Formula & Symmetry & System & Functional & Result & expt. \\
\hline
Mg$_{13}$Pb$_6$ & P-3m1 & - & r²SCAN & volume 26.2 Å³/atom & - \\
bismuth iron oxide (BiFeO$_3$) & P2/c & - & r²SCAN & density 6.40 g/cm³; energy above competing phases 34 meV/atom; cohesive energy 4.55 eV/atom & BiFeO3 (R3c): density = 8.38 g/cm³ (bulk) \\
Na2Mn2OS2 & I4/mmm & - & r2SCAN+rVV10 & formation energy -1.44 eV/atom & - \\
Al$_3$GdNi$_2$ & P6/mmm & - & r²SCAN & volume 15.8 Å³/atom & - \\
Cl$_2$Cs & I4/mmm & - & r²SCAN & formation energy -1.57 eV/atom & - \\
boric oxide (B$_2$O$_3$) & Cc & - & r²SCAN & formation energy -2.46 eV/atom & B2O3 (hexagonal, P3121): formation enthalpy = -2.6398 eV/atom (298 K) \\
CaMn2O4 & Cmcm & - & r2SCAN+U+rVV10 & formation energy -2.44 eV/atom & - \\
dirubidium manganese tetrachloride (Rb$_2$MnCl$_4$) & I4/mmm & - & r2SCAN+rVV10 & formation energy -2.08 eV/atom & - \\
AgCsO$_2$ & Cmcm & - & DD-r2SCANH with spin-orbit coupling & excess of the least direct gap over the band gap by DD-r2SCANH 0.30 eV & - \\
Cl$_6$Cs$_3$In & F-43m & - & r²SCAN & volume 36.7 Å³/atom & - \\
AsBaCaF & P4/nmm & - & HSE06 & computed least direct gap 2.42 eV & - \\
Li4Ba3Ti2N6 & C2/m & - & r2SCANh & computed band gap 2.23 eV & - \\
PMCA CZGeSe & - & - & HSEsol & formation energy -0.48 eV/atom & - \\
AsCuNU & P4/nmm & - & r²SCAN & largest atomic moment 1.13 μB; magnetisation 0.21 T; size of the spin polarisation at Fermi level 72 %; lead of parallel spins over the best other order 24 meV per magnetic atom & - \\
CsF$_5$Pb$_2$ & P-3m1 & - & r2SCAN+rVV10 & formation energy -2.62 eV/atom & - \\
Tl2AgAlF6 & Fm-3m & - & HSE06 & volume 15.9 Å³/atom & - \\
CuCl & Fm-3m & - & r2SCAN+rVV10 & bulk modulus 72 GPa & CuCl (sphalerite, F-43m): bulk modulus = 39.3 GPa \\
Ni$_2$O$_4$Zn & I4$_1$/amd & - & r2SCAN+U & computed band gap 0.06 eV & - \\
K$_3$O$_7$Os$_2$ & I4/mmm & - & r²SCAN & computed band gap 0.00 eV & - \\
Ta3Mn3C & P4mm & - & r²SCAN & magnetic moment 0.38 μB/atom & - \\
Co2CuBe3 & P4/mmm & no spin & r²SCAN & density 6.54 g/cm³; cohesive energy 4.32 eV/atom; states at Fermi level 0.31 per eV per atom & - \\
Co$_3$Mn$_8$Ni$_2$Pd$_3$ & Pm-3m & - & r²SCAN & volume 13.2 Å³/atom & - \\
calcium carbonate (CaCO$_3$) & P321 & - & r²SCAN & computed band gap 5.73 eV & - \\
Mn2FePd6Cu & I-4m2 & - & r²SCAN & lead of the best altermagnetic order over the best other 7.3 meV per magnetic atom; mean altermagnetic splitting 0.054 eV; largest altermagnetic splitting 0.34 eV; spin polarisation of a current along its best direction 2 % & - \\